DFT results

Task: estimate the rigid-ion Morse (force field) result for ordered Mg0.125Zn0.875O (space group No. 8) (+1.6% biaxial strain parallel to (100)).
Answer: energy relative to the unstrained cell 3.441 meV/atom and mean in-plane stress, positive in tension 2.938 GPa

Q: What does r2SCAN meta-GGA give for stannite Cu2ZnSiTe4 (space group No. 121) (+1.6% biaxial strain parallel to (001))?
A: The energy relative to the unstrained cell is 3.093 meV/atom and the mean in-plane stress, positive in tension is 1.125 GPa.